formula; symmetry; theory; result
Sb1 Zr1; P213, no. 198; the Boltzmann equation for a metal (r2SCAN, scaled by Ziman's formula, with PBEsol's spin-orbit correction); phonon-limited resistivity at 77 K by Ziman's formula in r2SCAN, with any correction for spin-orbit coupling 3.74 μΩ cm
stannite Ag2CdGeSe4; I-42m; Boltzmann equation in the hybrid HSE06; "share of the lattice thermal conductivity that is tunnelling between modes at 300 K by the Boltzmann equation in HSE06 13.47 %; ratio of the best direction's lattice thermal conductivity to the worst's at 300 K by the Boltzmann equation in HSE06 1.10; lattice thermal conductivity in its worst direction at 300 K by the Boltzmann equation in HSE06 0.86 W/(m K); mean width of the phonons, as a share of their frequency, at 300 K by the Boltzmann equation in HSE06 6.07 %; mean lattice thermal conductivity in HSE06 at 300 K 0.90 W/(m K)"
Cr1 La1 O6 Sb1; Cc, no. 9; r2SCANh; calculated band gap 2.12 eV
Fe3 Ni13; Im-3m, no. 229; r2SCAN meta-GGA; magnetic moment 1.16 μB per atom